Computed values

When Ti₂MgSrO₆ (No. 107) is calculated with LDA, the theoretical smallest direct gap is 2.465 eV.

We ran PBE+D3(BJ) on WSSe (No. 187) (at 3 GPa) and found that its lattice constant a is 3.187 Å, its lattice constant c is 24.22 Å, its density is 9.194 g/cm³, its mean distance to the nearest neighbour is 2.452 Å, its shortest distance from Se to its first shell of neighbours is 2.513 Å and its longest distance from Se to its first shell of neighbours is 2.520 Å.

When sodium hexafluorocobaltate(III) (No. 14) is calculated with PBE+U, the energy of formation is -2.73 eV per atom.

When CuRu (No. 221) is calculated with PBEsol, the volume is 12.5 Å³ per atom.

We ran PBE+D3(BJ) on Hf3TiS8 (P2/m) (-0.75% biaxial strain in the (001) plane) and found that its lattice constant a is 6.092 Å, its lattice constant b is 3.522 Å, its lattice constant c is 11.43 Å, its density is 5.687 g/cm³, its mean distance to the nearest neighbour is 2.487 Å and its shortest distance from Hf to its first shell of neighbours is 2.518 Å.

When Cu2Sb-type dimanganese antimonide is calculated with rVV10, the density of states within about 0.4 eV of the Fermi level is 0.856 states/eV per atom and the largest spin moment on one atom is 3.236 μB. Experimentally, Mn2Sb (P4/nmm) has an ordered moment of 3.87 μB (Cu2Sb type, for Mn, Mn II site).

We ran r2SCAN on niobium phosphide (No. 109) and found that its volume is 16.0 Å³ per atom.

When SnGe₄Si (No. 156) is calculated with GFN1-xTB (tight binding), the shear modulus (Hill average) is 28.26 GPa, the Young's modulus (Hill average) is 74.37 GPa, the elastic constant C11 is 103.5 GPa, the elastic constant C12 is 52.06 GPa, the elastic constant C13 is 42.74 GPa and the elastic constant C33 is 123.9 GPa.

When FeAg₂ScF₇ (No. 74) is calculated with r2SCAN, the largest spin moment on one atom is 3.730 μB.

We ran PBE+D3(BJ) on BiSb₃Te₆ (No. 160) (+1.2% uniaxial strain along [1-100]) and found that its lattice constant a is 4.338 Å, its lattice constant c is 59.57 Å, its density is 6.929 g/cm³, its mean distance to the nearest neighbour is 3.051 Å, its shortest distance from Bi to its first shell of neighbours is 3.062 Å and its longest distance from Bi to its first shell of neighbours is 3.236 Å.

We ran PBEsol on MnNi (No. 123) (+1.5% uniaxial strain along [001], other dimensions held) (remark: doubtful) and found that its density of states within about 0.4 eV of the Fermi level is 0.946 states/eV per atom.

We ran PBE on Zn6WO8 (Fm-3m) (at 8 GPa) and found that its volume is 10.8 Å³ per atom.